DFT results

When the (110) Co4ZnAl5 surface [P4/mmm, No. 123] (d_slab = 6.0 Å) is calculated with vdW-DF (remark: doubtful: it includes the strain energy of another functional's geometry), the surface energy is 1.6 J/m2.

When the (010) surface of La8AgCu2 [C2/m] (7.7 Å film) is calculated with HISS (remark: doubtful: it includes the strain energy of another functional's geometry), the surface energy is 0.8 J/m2.